Compound & Space group & Case & Functional & Remark & Result \\
\hline
Co1 Cu1 Pt4 Ru2 & C222, #21 & - & PBEsol & doubtful & magnetic moment 0.22 μB/atom \\
alpha-PbO2-type GeO$_{2}$ & Pbcn, #60 & -3% biaxial strain parallel to (010), zero out-of-plane strain & SevenNet-0 (machine-learned potential) & - & energy relative to the unstrained cell 28.75 meV/atom; mean in-plane stress, positive in tension -17.24 GPa \\